DFT results

When the reaction AlH3(N(CH3)3)* → AlH3* + N(CH3)3* on Al-terminated Al3Ti(110) precovered with 10.0 Cl per nm² (1.4 nm² cell) is calculated with harmonic transition-state theory on RPBE//rev-vdW-DF2 (remark: the surface itself rearranges; an adsorbed state may be short-lived; it may split as it lands; the layer has a lower arrangement that the search missed; the barrier may be too high, as the path starts above the reactants' lowest state; the saddle has no imaginary mode on a rigid slab; the layer rearranges into a higher form than its reference, and a lower one may exist; may include a further rebuilding of the surface; may be too fast, as any rise to the separated fragments isn't counted; the reactant is unbound in this method, so this means little), the log10 k_fwd (s⁻¹) at 200 °C is -5.5, the log10 k_fwd (s⁻¹) at 300 °C is -2.1 and the log10 k_fwd (s⁻¹) at 400 °C is 0.2. We ran harmonic transition-state theory on r2SCAN+rVV10//rev-vdW-DF2 on the elementary step SiCl4* → SiCl3* + Cl* on NiSi2(111) (Si termination) with PF3 pre-adsorbed at 1.7 per nm² (lateral cell area: 1.15 nm²) (remark: the same calculation in rev-vdW-DF2 missed its lab check on clean surfaces' barriers; only an estimate, as no saddle converged; may be too fast, as any rise to the separated fragments isn't counted) and found that its log10 k_fwd (s⁻¹) at 200 °C is 5.7, its log10 k_fwd (s⁻¹) at 300 °C is 6.8 and its log10 k_fwd (s⁻¹) at 400 °C is 7.6. When the reaction Ru(dmpd)2* → Ru(CH3C(CH2)CC(CH2)CH3)(dmpd)* + H* on Ru(10-11) (dmpd: 2,4-dimethylpentadienyl) is calculated with harmonic transition-state theory on rev-vdW-DF2 (remark: this method missed its lab check on barriers; the barrier may be far too high, as the path may not begin at the reactant's lowest pose), the log10 k_fwd (s⁻¹) at 200 °C is 6.5, the log10 k_fwd (s⁻¹) at 300 °C is 7.5, the log10 k_fwd (s⁻¹) at 400 °C is 8.3 and the log10 of the reactive sticking coefficient at 300 °C is 0.0. We ran harmonic transition-state theory on rev-vdW-DF2 on the elementary step MoI4* → MoI3* + I* on Mo3Si(110) (Si termination) with CH3 pre-adsorbed at 7.4 per nm² (lateral cell area: 1.35 nm²) (remark: this method missed its lab check on clean surfaces' barriers; the layer has a lower arrangement that the search missed; the layer rearranges into a higher form than its reference, and a lower one may exist; only an estimate, as no saddle converged; may be too fast, as any rise to the separated fragments isn't counted) and found that its log10 k_fwd (s⁻¹) at 200 °C is 5.5, its log10 k_fwd (s⁻¹) at 300 °C is 6.6 and its log10 k_fwd (s⁻¹) at 400 °C is 7.4. We ran harmonic transition-state theory on optB88-vdW//rev-vdW-DF2 on the reaction SiH2I2* → SiHI2* + H* on Si-terminated CoSi2(111) precovered with 2.7 Me-amd per nm² (1.49 nm² cell, Me-amd: N,N'-dimethylacetamidinate) (remark: the same calculation in rev-vdW-DF2 missed its lab check on clean surfaces' barriers; the layer has a lower arrangement that the search missed; the barrier may be too low, as DFT didn't follow the whole path) and found that its log10 k_fwd (s⁻¹) at 200 °C is 7.7, its log10 k_fwd (s⁻¹) at 300 °C is 8.5, its log10 k_fwd (s⁻¹) at 400 °C is 9.1 and its log10(s_r) at 300 °C, with s_r the reactive sticking coefficient without blocking by the layer is -0.6. When the reaction CH2CCH* + O* → CHCCH* + OH* on Rh(100) is calculated with harmonic transition-state theory on optB88-vdW//rev-vdW-DF2 (remark: the same calculation in rev-vdW-DF2 missed its lab check on barriers), the log10 of the forward rate coefficient in s⁻¹ per surface site at 200 °C, for unit coverages of the reactants is 2.4, the log10 of the forward rate coefficient in s⁻¹ per surface site at 300 °C, for unit coverages of the reactants is 4.2, the log10 of the forward rate coefficient in s⁻¹ per surface site at 400 °C, for unit coverages of the reactants is 5.5 and the log10 of the reverse rate coefficient in s⁻¹ per surface site at 300 °C, for unit coverages of the reacting species is 5.9. We ran harmonic transition-state theory on RPBE//rev-vdW-DF2 on H loss from cyclo[CH2CH2CH2CH2CH]* to the surface, giving cyclo[CH2CH2CH2CHCH]* + H*, on Hf/N-terminated HfN(100) and found that its log10 k_fwd (s⁻¹) at 200 °C is 2.4, its log10 k_fwd (s⁻¹) at 300 °C is 4.3, its log10 k_fwd (s⁻¹) at 400 °C is 5.6 and its log10 of the reverse rate coefficient in s⁻¹ per surface site at 300 °C, for unit coverages of the reacting species is 5.6. We ran harmonic transition-state theory on rev-vdW-DF2 on the reaction Ti(N(CH3)2)2Cl2* → Ti(N(CH3)2)2Cl* + Cl* on Si-terminated C54-TiSi2(111) precovered with 8.8 Si per nm² (lateral cell area: 1.36 nm²) (remark: this method missed its lab check on clean surfaces' barriers; DFT didn't follow the whole path; may be too fast, as any rise to the separated fragments isn't counted) and found that its log10 k_fwd (s⁻¹) at 200 °C is 8.2, its log10 k_fwd (s⁻¹) at 300 °C is 9.2, its log10 k_fwd (s⁻¹) at 400 °C is 9.9 and its log10 of the reactive sticking coefficient at 300 °C is -3.1. When the reaction Ir(C2H4)2(Cp)* → Ir(C2H4)2* + (Cp)* on Ir(211) precovered with 7.7 NH per nm² (lateral cell area: 1.82 nm²) is calculated with harmonic transition-state theory on rev-vdW-DF2 (remark: this method missed its lab check on clean surfaces' barriers; an adsorbate's ring lies on the surface, and has nearly left its metal; may be too fast, as any rise to the separated fragments isn't counted), the log10 k_fwd (s⁻¹) at 200 °C is 11.5, the log10 k_fwd (s⁻¹) at 300 °C is 11.8 and the log10 k_fwd (s⁻¹) at 400 °C is 12.0. We ran harmonic transition-state theory on rev-vdW-DF2 on the reaction Al(C2H5)(Cp)* → Al(C2H5)* + (Cp)* on Al/Rh-terminated RhAl(110) (remark: this method missed its lab check on barriers; an adsorbate's ring lies on the surface, and has nearly left its metal) and found that its log10 k_fwd (s⁻¹) at 200 °C is 10.5, its log10 k_fwd (s⁻¹) at 300 °C is 11.0 and its log10 k_fwd (s⁻¹) at 400 °C is 11.4. When bond cleavage in Ni(CH2CHCH2)2* yielding Ni(CH2CHCH2)(CH2CHCH)* and H* on the Al/Ni-terminated (110) facet of NiAl decorated with Ni adatoms at 22.4 nm⁻² (lateral cell area: 0.94 nm²) is calculated with harmonic transition-state theory on optB88-vdW//rev-vdW-DF2 (remark: the same calculation in rev-vdW-DF2 missed its lab check on clean surfaces' barriers; the surface itself rearranges; the layer rearranges into a higher form than its reference, and a lower one may exist; an adsorbed state may be short-lived; may be too fast, as any rise to the separated fragments isn't counted), the log10 k_fwd (s⁻¹) at 200 °C is 2.4, the log10 k_fwd (s⁻¹) at 300 °C is 4.1 and the log10 k_fwd (s⁻¹) at 400 °C is 5.2. We ran harmonic transition-state theory on optB88-vdW//rev-vdW-DF2 on the reaction Al(C2H5)(hfac)* → Al(C2H5)* + hfac* on Al/Cu-terminated θ-CuAl2(101) (hfac: hexafluoroacetylacetonate) (remark: the same calculation in rev-vdW-DF2 missed its lab check on barriers; the surface itself rearranges) and found that its log10 k_fwd (s⁻¹) at 200 °C is -1.7, its log10 k_fwd (s⁻¹) at 300 °C is 1.0, its log10 k_fwd (s⁻¹) at 400 °C is 2.9 and its log10 of the reverse rate coefficient in s⁻¹ per surface site at 300 °C, for unit coverages of the reacting species is 9.8. We ran harmonic transition-state theory on optB88-vdW//rev-vdW-DF2 on the reaction MoH2Cp2* → MoHCp2* + H* on Mo(321) precovered with 6.6 CO per nm² (lateral cell area: 1.67 nm²) (remark: the same calculation in rev-vdW-DF2 missed its lab check on clean surfaces' barriers; an adsorbate's ring lies on the surface, and has nearly left its metal; may be too fast, as any rise to the separated fragments isn't counted) and found that its log10 k_fwd (s⁻¹) at 200 °C is 7.2, its log10 k_fwd (s⁻¹) at 300 °C is 8.3 and its log10 k_fwd (s⁻¹) at 400 °C is 9.0. When the reaction NiHCl* → NiCl* + H* on Al-terminated Ni2Al3(10-11) is calculated with harmonic transition-state theory on RPBE//rev-vdW-DF2, the log10 k_fwd (s⁻¹) at 200 °C is 10.2, the log10 k_fwd (s⁻¹) at 300 °C is 10.8, the log10 k_fwd (s⁻¹) at 400 °C is 11.2 and the log10 of the reverse rate coefficient in s⁻¹ per surface site at 300 °C, for unit coverages of the reacting species is 9.4. We ran harmonic transition-state theory on r2SCAN+rVV10//rev-vdW-DF2 on cyclo[CH(SiH3)CHCHCHCH]* + * → cyclo[CH(SiH2)CHCHCHCH]* + H* on Ni/Si-terminated NiSi(010), Miller indices referred to axes with b < a < c (remark: the same calculation in rev-vdW-DF2 missed its lab check on barriers) and found that its log10 k_fwd (s⁻¹) at 200 °C is 12.2, its log10 k_fwd (s⁻¹) at 300 °C is 12.3, its log10 k_fwd (s⁻¹) at 400 °C is 12.5, its log10 of the reverse rate coefficient in s⁻¹ per surface site at 300 °C, for unit coverages of the reacting species is 7.9 and its log10 of the reactive sticking coefficient at 300 °C is 0.0. We ran harmonic transition-state theory on r2SCAN+rVV10//rev-vdW-DF2 on the reaction MoF6* + SiI3* → MoF5* + SiFI3* on Si-terminated hexagonal MoSi2(10-11) (remark: the same calculation in rev-vdW-DF2 missed its lab check on barriers; the surface itself rearranges; an adsorbate has partly split; a much lower path may exist; only an estimate, as no saddle converged; further bonds break past the saddle) and found that its log10 of the forward rate coefficient in s⁻¹ per surface site at 200 °C, for unit coverages of the reactants is -12.7, its log10 of the forward rate coefficient in s⁻¹ per surface site at 300 °C, for unit coverages of the reactants is -8.4 and its log10 of the forward rate coefficient in s⁻¹ per surface site at 400 °C, for unit coverages of the reactants is -5.4.